Simulation summary

WC run on C1 Zn2 [P6_3/mmc], in the Al2C lattice finished: near-Fermi-level density of states (DOS, window half-width ≈ 0.2 eV) = 0.449 states/eV per atom
GGA-PBEsol run on Ca1 In1 Li2 [Fm-3m] finished: formation energy per atom = -0.31 eV per atom